First-principles data

Compound; Space group; System; Method; Result
AcAlSi; P-6m2; (11-22) surface; r²SCAN; E_surf 0.99 J m⁻²
NV⁻ in 3C-SiC with side Sn+Sn+Sn; -; -; PBE (216 sites); "axial zero-field splitting 1269 MHz; rhombic zero-field splitting parameter E 0.444 MHz; A_iso(¹³C, C1) 85.5 MHz; carbon-13 dipolar hyperfine constant b at the C1 site 20.6 MHz"
PtAu; Pm; -; GGA-PBE; total magnetic moment per atom 0.00 μ_B/atom
Ir2Be; I4/mcm; -; GGA-PBE; "crystal density 17.77 g cm⁻³; formation energy with respect to competing phases 178 meV per atom; E_coh 6.32 eV atom⁻¹; DOS at the Fermi level 1.20 per eV per atom"